DFT results

GGA-PBEsol predicts that the (11-20) facet of ordered GeHf0.5Ti0.5O3 (R3m) (11.2 Å film) has an E_surf of 0.75 J/m². PET-OMat-S (machine-learned potential) predicts that the (1 0 0) facet of AlCoLa (Pbcm) (16.7 Å film) has an E_surf of 0.50 J/m². WC predicts that the (010) surface of Hf2ZrIrAu2Al3 (Amm2) (11.6 Å film) (remark: doubtful: it includes the strain energy of another functional's geometry) has an E_surf of 2.08 J/m². SevenNet-0 (machine-learned potential) gives the (010) surface of PtPdTe2Se2 (Pc) (19.6 Å film) an E_surf of 0.10 J/m². MACE-MPA-0 (machine-learned potential) predicts that the (100) surface of Ca3Ir2B (C2/c) (4.5 Å film) has an E_surf of 0.74 J/m². r²SCAN predicts that the (11-20) facet of SnPb4S4Te (R3m) (6.3 Å film) (remark: doubtful: the cells may differ in a second way, such as a distortion that only some of them made, so their differences needn't come from the stated change) has an E_surf of 0.44 J/m². LDA gives the (1 0 0) facet of Ni3Co (Imm2) (7.3 Å film) (remark: doubtful: it includes the strain energy of another functional's geometry) an E_surf of 3.46 J/m². PBEsol+D3(BJ) gives the (0 1 0) facet of ordered GaP0.2As0.4Sb0.4 (Cm) (6.1 Å film) (remark: doubtful: it includes the strain energy of another functional's geometry) an E_surf of 0.96 J/m². r²SCAN predicts that the (1 1 0) facet of CoY3Te (P2_1/m) (6.9 Å film) (remark: doubtful: it includes the strain energy of another functional's geometry) has an E_surf of 1.14 J/m². PET-MAD-S 1.6 (machine-learned potential) predicts that the (1 0 0) facet of Zn3Ru (I4/mmm) (3.7 Å film) has an E_surf of 1.53 J/m². GGA-PBEsol predicts that the (1 1 0) facet of LiCsSeO4 (F-43m) (5.8 Å film) has an E_surf of 0.17 J/m². LDA gives the (0 1 0) facet of KBr3 (P-1) (12.3 Å film) an E_surf of 0.14 J/m². GGA-PBEsol predicts that the (110) surface of Y2CuGa (P4/mmm) (9.7 Å film) has an E_surf of 1.16 J/m². LDA predicts that the (1 0 0) facet of CoScBN (P4/nmm) (4.9 Å film) (remark: doubtful: it includes the strain energy of another functional's geometry) has an E_surf of 2.88 J/m². PET-MAD-S 1.6 (machine-learned potential) predicts that the (1 1 0) facet of PdMoHf2 (Fm-3m) (4.6 Å film) has an E_surf of 2.28 J/m². HSE06 gives the (100) surface of CaTaNO2 (I4/mcm) (5.4 Å film) an E_surf of 1.11 J/m².